Simulation summary

bare α-Al2O3(0001), surface Al atom (bonded to 3 O, and to Cl of the adsorbate; 0.3 Å above the adsorbate-free surface's top heavy atom; one of 3 alike) beside intact adsorbed TaCl5, coverage 0.73 per nm²
functional: r2SCAN+rVV10
minimum Al–O bond length: 1.70 Å
max. Al-O bond distance: 1.80 Å
Al–Cl bond length to the adsorbate: 2.23 Å